First-principles data

HSE06 ΔSCF on r2SCAN+rVV10 geometries run on hydroxylated monoclinic HfO2(-111) surface (2.3 terminal OH/nm², 2.3 bridging OH/nm²), surface O atom (bonded to 2 H and Hf; donating an H bond to O; 0.1 Å above the adsorbate-free surface's top heavy atom) beside intact adsorbed HfBr4, surface concentration Γ = 0.76 nm⁻² (remark: its lab check passed, but had no case like this; at best metastable, as a reacted form is lower; a bond of the surface opens) finished: oxygen 1s ionisation energy referred to the adsorbate-free surface's vacuum level after calibration against a single measured line = 538.86 eV, ΔBE(O 1s) vs. the substrate peak = 3.66 eV
PBEsol ΔSCF on r2SCAN+rVV10 geometries run on α-cristobalite SiO2(101) with 4.9 single silanols per nm², surface O atom (bonded to H and Si, and to Hf of the adsorbate; level with the adsorbate-free surface's top heavy atom) beside the adsorbed product of the step O-H* + Hf(OMe)4 → O-Hf(OMe)3* + MeOH, coverage 0.61 per nm² (remark: its lab check passed, but had no case like this; the product may have lower forms) finished: oxygen 1s ionisation energy referred to the adsorbate-free surface's vacuum level after calibration against a single measured line = 539.41 eV, ΔBE(O 1s) vs. the substrate peak = 1.47 eV
PBEsol ΔSCF on r2SCAN+rVV10 geometries run on hydroxylated α-Al2O3 (0001) facet with bridge-bonded OH at a surface concentration of 15.3/nm², surface O atom (bonded to H and 2 Al, and to Hf of the adsorbate; 0.1 Å above the adsorbate-free surface's top heavy atom) beside the adsorbed product of the step O-H* + O-HfCl3* → (O)2HfCl2* + HCl (earlier: HfCl4 binds at O-H and loses Cl as HCl), surface concentration Γ = 0.73 nm⁻² (remark: its lab check passed, but had no case like this; the product may have lower forms) finished: oxygen 1s ionisation energy referred to the adsorbate-free surface's vacuum level after calibration against a single measured line = 536.28 eV, ΔBE(O 1s) vs. the substrate peak = 1.94 eV